DFT results

compound & space group & system & method & remark & energy of substitution [eV] \\
\hline
Zr5Ga2Sb & Fmmm & Sb-site Sn, sublattice concentration 1/4 & BEEF-vdW & - & 0.66 \\
In3PAsSb & P-4m2 & In-site Ge (next to 2 As and 2 P), sublattice concentration 1/12 & SCAN+rVV10 & doubtful: it includes the strain energy of another functional's geometry & 1.18 \\
SrFe2P4 & I4/mmm & P-site Se, sublattice concentration 1/16 & r2SCAN+rVV10 & - & 0.88 \\
wurtz-stannite Ag2CdSiS4 & - & Cd-site Hg, sublattice concentration 1/4 & DFT-PBEsol & - & 0.90 \\
InGaPAs & Pmm2 & P-site N (next to 2 Ga and 2 In), sublattice concentration 1/8 & DFT (LDA) & doubtful: it includes the strain energy of another functional's geometry & 0.74 \\
Ca2PdAl3 & R-3m & Al-site Ga, sublattice concentration 1/12 & BEEF-vdW & doubtful: it includes the strain energy of another functional's geometry & -0.12 \\
Yb5Cu2Cd & Fmmm & Ta substituting for Yb (3-fold site), 1 in 20 & OFR2 & doubtful: it includes the strain energy of another functional's geometry & 2.83 \\
NbVSb4 & Cm & Nb-site Ti, sublattice concentration 1/6 & DFT-PBEsol & - & -0.28 \\
SnPSe3 & P21/c & Te substituting for Se (site 2 of 3), 1 in 24 & optB88-vdW & doubtful: it includes the strain energy of another functional's geometry & 0.36 \\
PbTi3O7 & P21/m & Pb-site Ge, sublattice concentration 1/4 & DFT-r2SCAN & - & 0.81 \\
SrMg2I6 & - & I-site Br (next to 2 Mg and 1 Sr) in a sheet, sublattice concentration 1/18 & DFT-HSE06 & - & -0.54 \\
Ti4Pt3NiGe4 & P-4m2 & Ge-site As (4-fold site), sublattice concentration 1/16 & r2SCAN+SOC & doubtful: it includes the strain energy of another functional's geometry & 0.47 \\
Sn2Si3C2Ge3 & C2 & Sn-site Sb, sublattice concentration 1/6 & r2SCAN+rVV10 & - & 0.66 \\
NaCl-type InAs & - & As-site Te, sublattice concentration 1/16 & DFT-HSE06 & doubtful: it includes the strain energy of another functional's geometry & -0.54 \\
V3Cr2 & I4/mmm & Cr-site Cu, sublattice concentration 1/10 & r2SCAN+rVV10 & - & 0.05 \\
HgZnSe2 & P-4m2 & Se-site Br, sublattice concentration 1/16 & N12 & doubtful: it includes the strain energy of another functional's geometry & 0.37 \\